DFT results

Within r2SCAN+SOC, MoNbW8 (P-1) ((001) in-plane biaxial strain of -4.5%) is found to have a density of states within about 0.2 eV of the Fermi level of 0.412 states/eV per atom. Within optB88-vdW, Al3RhRu2 (P4/mmm) is found to have a density of states within about 0.2 eV of the Fermi level of 0.622 states/eV per atom. Within DFT (PBEsol), In4N2PBi (P3m1) is found to have a density of states within about 0.2 eV of the Fermi level of 0.233 states/eV per atom. InCu5 (C2/m) (+3% biaxial strain parallel to (001), zero out-of-plane strain) was studied in DFT (PBEsol), where its density of states within about 0.2 eV of the Fermi level equals 0.324 states/eV per atom and its mean in-plane stress, positive in tension equals 7.870 GPa.